| Compound | Symmetry | System | Functional | Remark | Binding energy E_b between the vacancy and the S interstitial (zero-point vibrations omitted, positive if binding is favourable) [eV] | S–vacancy binding energy (relative to interstitial S, positive for attraction, with r2SCAN ZPE correction) [eV] |
|---|---|---|---|---|---|---|
| CoSi | P2_13, #198 | S at a vacancy trap on the Co sublattice, S coordinated by 3 Co and 5 Si | r2SCAN+rVV10 on rescaled r2SCAN geometries | not checked against measurements; the small cell strains the interstitial, raising its energy | 3.29 | 3.32 |
| ScAl | Pm-3m, #221 | S at a vacancy trap on the Sc sublattice, S coordination: 7 Sc + 3 Al, one Al atom shifted from Al site to Sc site | PBEsol on rescaled r2SCAN geometries | not checked against measurements | 0.84 | 0.87 |